First-principles data

Calculations on Fe_{Al} in L21 MnCo2Al (1-in-8 replacement) with r2SCAN+rVV10 (remark: doubtful: it includes the strain energy of another functional's geometry) yield a substitution energy E_sub of 0.77 eV.
Calculations on the (100) face of FeIrPt6 in I4/mmm, no. 139 (3.9 Å thick film) with DFT (PBEsol) yield a calculated band-gap energy of 0.00 eV.
With rSCAN, we obtain for Ta_{Bi} in rhombohedral perovskite BiAlO3 (1-in-8 replacement) (remark: doubtful: it includes the strain energy of another functional's geometry) a substitution energy E_sub of 0.19 eV.
Calculations on Be_{Pt} in WPt2 in Immm, no. 71 (1-in-18 replacement) with r2SCAN meta-GGA yield a density of states within about 0.4 eV of the Fermi energy of 0.498 states/eV per atom.
With HSE06 hybrid DFT, we obtain for a neutral Na-on-Si antisite in NaLiSiH6 in P312 (72-atom cell, from the pure elements) (remark: doubtful: it includes the strain energy of another functional's geometry) a formation enthalpy of 7.76 eV.
Calculations on Vac_{Zn}× (site 3 of 3) in PdZn3 in C2/m, no. 12 (in the palladium-rich limit, using a cell of 32 atoms) with HSE06 hybrid DFT (remark: doubtful: it includes the strain energy of another functional's geometry) yield a formation enthalpy of 0.20 eV.
Calculations on the (010) face of Ag2HgSiS3Se in Cm, no. 8 (11.8 Å thick film) with r2SCAN meta-GGA yield an ionisation energy of 6.14 eV.
Calculations on the (010) face of La3NPBi in P2_1/m, no. 11 (4.3 Å thick film) with HSE06 hybrid DFT yield a calculated minimum direct band gap of 0.849 eV.
Calculations on the (010) face of Na2UO3 in C2/m, no. 12 (5.1 Å thick film) with optB86b-vdW+U+SOC yield a net magnetic moment μ of 0.29 μB per atom.
With r2SCAN+D3(BJ), we obtain for HfZr2Se3TeS2 in Cm, no. 8 a formation enthalpy of -1.57 eV/atom.
With HSE06 hybrid DFT, we obtain for Si_{Ga} in LaRhPdGa2 in I-4m2, no. 119 (1-in-10 replacement) a density of states within about 0.4 eV of the Fermi energy of 0.458 states/eV per atom.
With DFT-LDA, we obtain for Ga_{Zn}× (site 3 of 4) in Zn7Ga3 in P-1, no. 2 (in the zinc-rich limit, using a cell of 30 atoms) (remark: doubtful: it includes the strain energy of another functional's geometry) a formation enthalpy of -0.14 eV.
With r2SCAN meta-GGA, we obtain for the (110) face of Sr2PtH6 in Cmce, no. 64 (5.1 Å thick film) a calculated band-gap energy of 2.74 eV.
With DFT (PBEsol), we obtain for the (11-20) face of Pt2NiAg in R-3m, no. 166 (5.5 Å thick film) a specific surface energy of 2.08 J m⁻².
Calculations on Vac_{Ti}× (next to 2 Au, 4 Nb and 2 Ti) in Ti5Nb2Au in I4/mmm, no. 139 (cell size N_atoms = 32) with TM yield a density of states within about 0.4 eV of the Fermi energy of 1.389 states/eV per atom.
Calculations on Rh5InAl4 in P4/mmm, no. 123 with DFT (PBEsol) yield a density of states within about 0.4 eV of the Fermi energy of 0.260 states/eV per atom.
Calculations on SnGeSi14 in F-43m, no. 216 with GFN1-xTB (tight binding) yield a calculated HOMO-LUMO gap of 0.027 eV.
Calculations on Ta_{Ir}× in TaIrCo6 in P4/mmm, no. 123 (cell size N_atoms = 32) with r2SCAN+rVV10 yield a density of states within about 0.4 eV of the Fermi energy of 0.787 states/eV per atom, a DOS spin polarization near E_F of -54.90 %, a total magnetic moment per cell of 30.55 Bohr magnetons and a highest spin magnetic moment among all atomic sites of 1.661 Bohr magnetons.
With r2SCAN meta-GGA, we obtain for the (100) surface of Nb6NiCu in I4/mmm (9.3 Å film) a mean nearest-neighbor separation of 2.660 angstrom, a z_max − z_min of the slab's atomic positions of 7.069 angstrom and a shortest interatomic distance of 2.514 angstrom.
Calculations on a (010) slab of La3RuSn (thickness ≈ 7 Å, indices referred to the ordered cell) with BEEF-vdW yield a work function Φ of 2.53 eV.
Calculations on Ag substituting for Mg in MgV2O4 in Imma (1 in 4) with r2SCAN meta-GGA yield a density of states within about 0.4 eV of the Fermi energy of 0.379 states/eV per atom, a DOS spin polarization near E_F of 100 %, a total magnetic moment per cell of 15 Bohr magnetons and a highest spin magnetic moment among all atomic sites of 1.809 Bohr magnetons.
Calculations on Vac_{S}× (site 2 of 2) in BaCu2S2 in Pnma, no. 62 (40-atom cell, μ_i = μ_i(pure element)) with PET-OMAD-S (machine-learned potential) yield a formation enthalpy of 3.38 eV.
With HISS, we obtain for the (001) surface of Nb2Sn3 in Cmce (14.2 Å film) a density of states within about 0.2 eV of the Fermi energy of 0.419 states/eV per atom.
With r2SCAN+SOC, we obtain for the (11-20) surface of Ga3AlPSb3 in P3m1 (10.5 Å film) an EA of 3.90 eV.
Calculations on Cu_{Zr} in scheelite-type ZrSiO4 (1-in-8 replacement) with r2SCAN+rVV10 yield a total magnetic moment per cell of 3 Bohr magnetons and a highest spin magnetic moment among all atomic sites of 1.002 Bohr magnetons.
With r2SCAN-L, we obtain for Sr2Ni4MgZn5 in Cmmm a formation enthalpy of -0.21 eV/atom.
With optB88-vdW, we obtain for Vac_{Pd}× in YAgPd6O8 in Pm-3, no. 200 (32-atom cell, μ_i = μ_i(pure element)) (remark: doubtful: it includes the strain energy of another functional's geometry) a formation enthalpy of 1.32 eV.
Calculations on La2Ir4GaSi3 in C222 with HISS yield a density of states within about 0.4 eV of the Fermi energy of 0.431 states/eV per atom.
With DFT (PBEsol), we obtain for TiTa2Ru6Al3 in P-3m1, no. 164 a formation enthalpy of -0.73 eV/atom.
Calculations on S_{O} (2-fold site) in MgVO3 in Cmcm, no. 63 (1-in-24 replacement) with r2SCAN meta-GGA yield a total magnetic moment per cell of 8 Bohr magnetons and a highest spin magnetic moment among all atomic sites of 0.950 Bohr magnetons.
Calculations on Au substituting for Zn in LaZnC in C2/m (1 in 8) with SCAN+rVV10 yield a density of states within about 0.4 eV of the Fermi energy of 0.655 states/eV per atom.
With BEEF-vdW, we obtain for In_{Ga}× in In2GaAsSb2 in P-4m2, no. 115 (24-atom cell, μ_i = μ_i(pure element)) (remark: doubtful: it includes the strain energy of another functional's geometry) a formation enthalpy of 0.38 eV.